Simulation summary

MoSi2-type Ti2Pd (space group I4/mmm)
functional: r2SCAN
interband part of Im ε(ω) at a photon energy of 0.5 eV: 30
interband part of Im ε(ω) at a photon energy of 0.75 eV: 39
interband part of Im ε(ω) at a photon energy of 1 eV: 40
interband part of Im ε(ω) at a photon energy of 1.25 eV: 37
interband part of Im ε(ω) at a photon energy of 1.5 eV: 38
interband part of Im ε(ω) at a photon energy of 2 eV: 27

VMnFeCo (space group F-43m)
functional: r2SCAN
interband part of Im ε(ω) at a photon energy of 3 eV: 18
interband part of Im ε(ω) at a photon energy of 5 eV: 6.7

Al2Rh3Sr (space group P6/mmm)
functional: r2SCAN
interband part of Im ε(ω) at a photon energy of 3 eV: 6.6
interband part of Im ε(ω) at a photon energy of 5 eV: 4.7

In2MgSr (space group Pnma)
functional: r2SCAN
interband part of Im ε(ω) at a photon energy of 3 eV: 12
interband part of Im ε(ω) at a photon energy of 5 eV: 2.9

Al2NiZr3N (space group Fd-3m)
functional: r2SCAN
interband part of Im ε(ω) at a photon energy of 0.5 eV: 45
interband part of Im ε(ω) at a photon energy of 0.75 eV: 54
interband part of Im ε(ω) at a photon energy of 1 eV: 45
interband part of Im ε(ω) at a photon energy of 1.25 eV: 33
interband part of Im ε(ω) at a photon energy of 1.5 eV: 25
interband part of Im ε(ω) at a photon energy of 2 eV: 20

Ti8Mo2Os (space group C2/m)
functional: r2SCAN
interband part of Im ε(ω) at a photon energy of 3 eV: 21
interband part of Im ε(ω) at a photon energy of 5 eV: 11

Ti4GeN3 (space group P6_3/mmc)
functional: r2SCAN
interband part of Im ε(ω) at a photon energy of 3 eV: 7.0
interband part of Im ε(ω) at a photon energy of 5 eV: 8.7

In4NiBa (space group Pmma)
functional: r2SCAN
interband part of Im ε(ω) at a photon energy of 0.5 eV: 38
interband part of Im ε(ω) at a photon energy of 0.75 eV: 37
interband part of Im ε(ω) at a photon energy of 1 eV: 45
interband part of Im ε(ω) at a photon energy of 1.25 eV: 38
interband part of Im ε(ω) at a photon energy of 1.5 eV: 32
interband part of Im ε(ω) at a photon energy of 2 eV: 24

Ga2V4N (space group I4_1/amd)
functional: r2SCAN
interband part of Im ε(ω) at a photon energy of 0.5 eV: 71
interband part of Im ε(ω) at a photon energy of 0.75 eV: 53
interband part of Im ε(ω) at a photon energy of 1 eV: 43
interband part of Im ε(ω) at a photon energy of 1.25 eV: 33
interband part of Im ε(ω) at a photon energy of 1.5 eV: 28
interband part of Im ε(ω) at a photon energy of 2 eV: 24

Nb2GaS4 (space group Imm2)
functional: r2SCAN
interband part of Im ε(ω) at a photon energy of 0.5 eV: 7.1
interband part of Im ε(ω) at a photon energy of 0.75 eV: 3.2
interband part of Im ε(ω) at a photon energy of 1 eV: 2.1
interband part of Im ε(ω) at a photon energy of 1.25 eV: 2.9
interband part of Im ε(ω) at a photon energy of 1.5 eV: 2.0
interband part of Im ε(ω) at a photon energy of 2 eV: 3.2

ScTi2Rh3 (space group P4/mmm)
functional: r2SCAN
interband part of Im ε(ω) at a photon energy of 3 eV: 18
interband part of Im ε(ω) at a photon energy of 5 eV: 13

Au6Cu6La (space group Immm)
functional: r2SCAN
interband part of Im ε(ω) at a photon energy of 3 eV: 11
interband part of Im ε(ω) at a photon energy of 5 eV: 5.3

PdMgSr (space group P4/nmm)
functional: r2SCAN
interband part of Im ε(ω) at a photon energy of 3 eV: 6.8
interband part of Im ε(ω) at a photon energy of 5 eV: 2.6

TaVP4 (space group Cm)
functional: r2SCAN
interband part of Im ε(ω) at a photon energy of 3 eV: 19
interband part of Im ε(ω) at a photon energy of 5 eV: 18

PdTl2 (space group I4/mcm)
functional: r2SCAN
interband part of Im ε(ω) at a photon energy of 3 eV: 11
interband part of Im ε(ω) at a photon energy of 5 eV: 4.5

Mg5Ga2Al (space group P63/mmc)
functional: r2SCAN
interband part of Im ε(ω) at a photon energy of 3 eV: 11
interband part of Im ε(ω) at a photon energy of 5 eV: 2.0